DFT results

When RuPdSi2 (space group P21, No. 4) is calculated with r²SCAN, the density is 8.28 g/cm³, the energy above competing phases is 96 meV/atom, the cohesive energy is 5.48 eV/atom and the states at Fermi level is 0.09 per eV per atom. When Re3MnGa2Al2Si4 (space group P4mm) is calculated with r²SCAN, the formation energy is -0.37 eV/atom. When the (010) wolframite nickel tungstate surface (slab: large) is calculated with the study of adsorption in HSE06+D4 (starting from r²SCAN+rVV10's structures), the adsorption energy of CO by HSE06+D4 is -0.59 eV. We ran r²SCAN on Y4Sb3O (space group I-42d, No. 122) and found that its volume is 26.4 Å³/atom. We ran r²SCAN on Li2Ba3B12Se3 (space group P-4m2, No. 115) and found that its formation energy is -0.81 eV/atom. When K3NaHf2Te6 (space group C2/m, No. 12) is calculated with r²SCAN+rVV10, the density is 5.32 g/cm³, the energy above competing phases is -13 meV/atom and the cohesive energy is 3.86 eV/atom. We ran r²SCAN on Hf5NbSi10As2 (space group P21/m, No. 11) and found that its calculated band gap is 0.00 eV. We ran r²SCAN on YScGa2 (space group Cmcm, No. 63) and found that its volume is 21.9 Å³/atom. When yttrium tritelluride (YTe3) (space group Cmcm, No. 63) is calculated with r²SCAN+D4, the formation energy is -1.08 eV/atom. When the (113) ScTi2Ni4Pd5 surface (space group P4/mmm, No. 123) (without spin polarization) is calculated with r²SCAN, the surface energy is 2.00 J/m2. When Ca2FeIr5B2 (space group P4/mbm, No. 127) is calculated with r²SCAN, the largest atomic moment is 3.38 μB, the magnetisation is 0.32 T, the size of the spin polarisation at Fermi level is 16 % and the lead of parallel spins over the best other order is 9.8 meV per magnetic atom. When Sr16Bi8AuSc7O48 (space group P-1, No. 2) is calculated with r²SCANh, the volume is 13.8 Å³/atom. We ran HSE06 on sodium peroxide (Na2O2) (space group P-62m, No. 189) and found that its calculated band gap is 3.98 eV. When the (110) surface of tetragonal Fe3B (space group I-4) is calculated with r²SCAN, the surface energy is 2.34 J/m2. We ran r²SCAN on Zr3NbMoMnGe3 (space group Pmn21, No. 31) and found that its mean energy of a set of vacancies is 2.44 eV. We ran r²SCAN, of the electrons alone, at long wavelengths on Zr3GeO8 (space group I-42m, No. 121) and found that its birefringence is 0.086 and its refractive index is 2.187. We ran r²SCAN on AgCu6O8 (space group Pmn21, No. 31) and found that its formation energy is -0.61 eV/atom. We ran r²SCAN on Hg2ZnO3 (space group Cmc21, No. 36) and found that its formation energy is -0.70 eV/atom. We ran r²SCAN on LaTi7N8 (space group Fm-3m) and found that its volume is 10.5 Å³/atom. We ran r²SCAN on ScZr3N5 (space group Cm, No. 8) and found that its magnetic moment is 0.00 μB/atom. We ran r²SCAN+D4 on La5Au2Bi3Sb2 (space group P-3m1, No. 164) and found that its formation energy is -1.18 eV/atom. When Ca3Mg2Ge2WO12 (space group I41/acd) is calculated with r²SCAN, the magnetic moment is 0.00 μB/atom. When the (110) surface of MgZnAlO2(BO3) (space group P2/m, No. 10) is calculated with r²SCAN (remark: may be polar), the surface energy is 2.02 J/m2. When the (001) surface of Mn2ZnAl (space group P4/mmm) (slab: large) is calculated with RPBE, the adsorption energy of H by RPBE is -0.43 eV, the adsorption energy of N by RPBE is -1.21 eV and the adsorption energy of H less that of N by RPBE is 0.78 eV.